Computed values

NdAl2BO6 (R32)
functional: MACE-MPA-0 (machine-learned potential)
remark: not the ground state
formation energy: -2.70 eV/atom